| Compound | Symmetry | Case | Theory | Theoretical E<sub>g</sub>^dir [eV] |
|---|---|---|---|---|
| CdHgZn2S4 | P3m1 | - | hybrid DFT (HSE06) | 1.751 |
| Al<sub>2</sub>AsSb | I-42d, no. 122 | ε<sub>biax</sub> = +2.4% in the (001) plane, all other strains zero | hybrid DFT (HSE06) | 1.781 |